Simulation summary

Cu2MgSnS4 (I-42m), Al on Mg's site, in the growth that favours it most; r2SCAN with HSE06 band edges (remark: further charges may be stable); defect formation enthalpy with the Fermi energy at midgap: 0.42 eV
GeMgO6Te (P-31c), Mg antisite on the Ge site (Mg_Ge), in equilibrium with the host's decomposition products; r2SCAN with HSE06 band edges; defect formation enthalpy with the Fermi energy at midgap: 2.92 eV